{"compound": "Rh_2 cluster on the clean Ti-terminated TiN(111) surface", "system": "most stable cluster geometry obtained, surface reaction not included", "method": "DFT (PBEsol)", "remark": "the same calculation in r2SCAN+rVV10 missed its lab check; includes a change of the slab's own moment; the slab's magnetism may be an artefact", "energy gain per atom on clustering of isolated adatoms (positive if clustering is favorable) [eV]": 0.05, "reaction energy for cluster(N) → cluster(N−1) + isolated adatom, all adsorbed [eV]": 0.10, "energy per metal atom referenced to the bulk phase of the metal [eV]": -0.46, "average binding energy per atom of the supported cluster, free-atom reference (positive = bound) [eV]": 7.13}